Calculated properties

Ir (Fm-3m), (111) cleavage with Cu replacing Ir atoms at the fracture plane, 3.91 Cu atoms/nm² (1 per 4 primitive surface cells), charge-neutral supercell, cleaved between atomic layers 2.22 Å apart | r2SCAN | cohesive stress at a rigid separation of 0.25 Å 34.3 GPa | cohesive stress at a rigid separation of 0.45 Å 40.0 GPa | cohesive stress at a rigid separation of 0.65 Å 37.3 GPa | cohesive stress at a rigid separation of 0.9 Å 29.7 GPa | cohesive stress at a rigid separation of 1.4 Å 15.3 GPa | cohesive stress at a rigid separation of 2.2 Å 4.56 GPa